{"compound": "PbZnSe2", "space_group": "#160", "method": "DFT (LDA)", "lowest optical phonon at the zone centre (negative if imaginary) [cm⁻¹]": 37.01}
{"compound": "LiTaO2", "space_group": "#194", "method": "DFT (LDA)", "lowest optical phonon at the zone centre (negative if imaginary) [cm⁻¹]": 55.43, "mean electronic relative permittivity": 7.725, "long-wavelength refractive index (mean over directions)": 2.780, "birefringence (extraordinary less ordinary index)": -1.153}
{"compound": "Ga2S2Te", "space_group": "Cc", "system": "+3% uniaxial strain along [100]", "method": "PET-MAD-S 1.6 (machine-learned potential)", "lowest optical phonon at the zone centre (negative if imaginary) [cm⁻¹]": 54.96}
{"compound": "In2GaAlP4", "space_group": "#156", "system": "at 4 GPa", "method": "PET-MAD-S 1.6 (machine-learned potential)", "lowest optical phonon at the zone centre (negative if imaginary) [cm⁻¹]": 45.18}
{"compound": "Ta2W2Mo", "space_group": "#107", "method": "DFT (r2SCAN)", "lowest optical phonon at the zone centre (negative if imaginary) [cm⁻¹]": 94.67}
{"compound": "PdO2", "space_group": "P63mc", "system": "+1.5% biaxial strain in the (0001) plane", "method": "rev-vdW-DF2", "lowest optical phonon at the zone centre (negative if imaginary) [cm⁻¹]": 36.56, "mean lattice thermal conductivity at 300 K [W/(m K)]": 157.8, "lattice thermal conductivity across the c axis at 300 K [W/(m K)]": 234.8, "mean lattice thermal conductivity at 300 K with a single isotope of each element [W/(m K)]": 187.4}
{"compound": "CuHg2AlTe4", "space_group": "#121", "method": "DFT (PBEsol)", "lowest optical phonon at the zone centre (negative if imaginary) [cm⁻¹]": 33.30}
{"compound": "Hf2S", "space_group": "P63/mmc", "method": "DFT (PBEsol)", "lowest optical phonon at the zone centre (negative if imaginary) [cm⁻¹]": 75.16}
{"compound": "Sc2Pb", "space_group": "P63/mmc", "method": "DFT (r2SCAN)", "lowest optical phonon at the zone centre (negative if imaginary) [cm⁻¹]": 61.13}
{"compound": "CaCu2SiTe4", "space_group": "#121", "method": "DFT (LDA)", "lowest optical phonon at the zone centre (negative if imaginary) [cm⁻¹]": 14.29}
{"compound": "Pt5Tl", "space_group": "#65", "method": "PET-OMat-S (machine-learned potential)", "lowest optical phonon at the zone centre (negative if imaginary) [cm⁻¹]": 64.39}
{"compound": "SrPb2O2I2", "space_group": "#12", "system": "biaxial ε_∥ = +1%, (001) plane", "method": "rVV10", "lowest optical phonon at the zone centre (negative if imaginary) [cm⁻¹]": 39.86}
{"compound": "Fe5Li", "space_group": "#123", "method": "DFT (PBEsol)", "remark": "doubtful", "lowest optical phonon at the zone centre (negative if imaginary) [cm⁻¹]": 84.57}
{"compound": "Sr4NiPtCu2P4", "space_group": "Imm2", "method": "DFT (r2SCAN)", "lowest optical phonon at the zone centre (negative if imaginary) [cm⁻¹]": 77.96}
{"compound": "VGe2", "space_group": "I4/mmm", "method": "HSEsol", "lowest optical phonon at the zone centre (negative if imaginary) [cm⁻¹]": 176.6}
{"compound": "MgScNO", "space_group": "#123", "system": "at 7.5 GPa", "method": "PET-OMAD-S (machine-learned potential)", "lowest optical phonon at the zone centre (negative if imaginary) [cm⁻¹]": 259.3, "mean lattice thermal conductivity at 300 K [W/(m K)]": 32.56, "lattice thermal conductivity across the c axis at 300 K [W/(m K)]": 33.89, "lattice thermal conductivity along the c axis at 300 K [W/(m K)]": 29.92, "mean lattice thermal conductivity at 300 K with a single isotope of each element [W/(m K)]": 34.05}